Simulation summary

## ordered Hg₀.₅Zn₀.₅Se [Pmn2₁], for T = 300 K
r²SCAN+rVV10 results
κ_lat (a axis): 1.4 W m-1 K-1
lattice thermal conductivity along the b axis: 0.61 W m-1 K-1
lattice thermal conductivity along [001]: 0.99 W m-1 K-1

## Sr2Pd3O8 [R-3m]
r²SCAN results
high-frequency relative permittivity: 6.13
ionic contribution to the dielectric constant: 4.62
optical refractive index: 2.48
refractive index anisotropy (Δn): 0.680
sub-gap reflectivity R: 0.180
αel: 27.4 Å³ per formula unit

## BiGa2OF7 [Imm2]
r²SCAN results
dominant Raman mode frequency: 354 cm-1
area % of the strongest Raman peak: 27
Raman efficiency (strongest line): 41 ×10⁻⁹ per cm per sr
total Raman efficiency S_tot: 150 ×10⁻⁹ per cm per sr
orientationally averaged clamped-ion permittivity: 2.60

## Ba₃AgNb₂O₉ [C2/m]
HSE results
high-frequency relative permittivity: 5.01
optical refractive index: 2.24
refractive index anisotropy (Δn): 0.234
sub-gap reflectivity R: 0.146
αel: 29.8 Å³ per formula unit

## LaMgB3O7 [Cmme]
r²SCAN results
formation energy from the elements: -3.02 eV/atom

## CuAlTeS [Cc], holes
r²SCAN with spin–orbit coupling results
600 K Seebeck coefficient when doped to 1e+18 carriers per cubic centimeter: 582 μV K⁻¹
600 K Seebeck coefficient when doped to 1e+19 carriers per cubic centimeter: 387 μV K⁻¹
600 K Seebeck coefficient when doped to 1e+20 carriers per cubic centimeter: 213 μV K⁻¹
600 K Seebeck coefficient when doped to 1e+21 carriers per cubic centimeter: 121 μV K⁻¹

## elpasolite cesium sodium yttrium chloride
r²SCAN+rVV10 results
calculated minimum direct band gap: 5.59 eV

## Ba3Zr2S7 [P42/mnm], at 300 K
r²SCAN+rVV10 results
force from third-order IFCs as % of that from second-order IFCs at classical thermal displacements: 18
percentage of the inverse lifetime of heat-carrying phonons due to four-phonon collisions: 13
coherences' conductivity κC as a percentage of total lattice thermal conductivity: 45